Calculated properties

the In₂GaP₂As(010) surface (Imm2) (slab thickness = 12.2 Å) was studied in HSE06@PBE, where its VBM depth below vacuum equals 5.33 eV.